hexagonal Na3Ba3P2Sb in P-62m, #189 was studied in GGA-PBEsol (remark: doubtful), where its low-frequency dielectric constant equals 23.
Within EV93, tetragonal ordered Mg0.25Hg0.25Zn0.5S in I-42m, #121 is found to have a hole effective mass mh* harmonically averaged over directions of 0.528 m_0.
Within GGA-PBEsol, La2PdSi3 in Pmm2 is found to have a softest optical mode frequency at q = 0 (negative if unstable) of 90.38 cm-1.
monoclinic Ga2TeS4 in C2/m, #12 was studied in rVV10, where its enthalpy of formation equals -0.5 eV atom⁻¹.
tetragonal Sc2Au2CuZnAl2 in P-4m2, #115 was studied in DFT-LDA (remark: doubtful: it includes the strain energy of another functional's geometry), where its enthalpy of formation equals -0.6 eV atom⁻¹.
rhombohedral RhPdO2 in R-3m, #166 was studied in GGA-PBEsol, where its DOS near EF (about ±0.4 eV) equals 0.291 states/eV per atom.
HP1-SiS2 (+2.4% uniaxial strain along [010]) was studied in HSE06+D3, where its a-axis lattice constant equals 6.295 Å, its unit-cell edge length b equals 8.084 Å, its c-axis lattice parameter equals 5.823 Å, its crystallographic density Dx equals 2.118 g/cm3, its ⟨dNN⟩ equals 2.123 Å and its minimum first-shell distance around Si equals 2.121 Å. Measurements on unstrained SiS2 (orthorhombic, Ibam) find a density of 2.02 g/cm³.
SnSi5C6 in C222 was studied in GGA-PBEsol, where its enthalpy of formation equals 0.0 eV atom⁻¹.